Calculated properties

Calculations on Sc3Al3WO12 [R3] with GAM yield a calculated widest gap near the Fermi level of 3.399 eV and a calculated gap between filled and empty levels of 3.399 eV.

Calculations on Na5MoNO4 [Cmcm] with RS-DDH yield a calculated widest gap near the Fermi level of 5.558 eV and a calculated gap between filled and empty levels of 5.558 eV.

Calculations on Sn2MgO5 [Cmc21, orthorhombic] with GGA-PBEsol yield a calculated widest gap near the Fermi level of 1.996 eV and a calculated gap between filled and empty levels of 1.996 eV.

With CAM-B3LYP, we obtain for Al5ScN6 [P31m, trigonal] a calculated widest gap near the Fermi level of 8.444 eV and a calculated gap between filled and empty levels of 8.444 eV.